{"compound": "Ge4SeS3", "space_group": "P-1, no. 2", "system": "carbon on the selenium site, ordered alloy", "method": "DD-RSH-CAM", "remark": "this charge state isn't settled", "r_min(C–Ge), charge state q = 0 [Å]": 1.95, "magnitude of the C displacement from its lattice site for defect charge 0 [Å]": 0.40, "r_min(C–Ge), charge state q = -2 [Å]": 2.03, "magnitude of the C displacement from its lattice site for defect charge -2 [Å]": 0.27}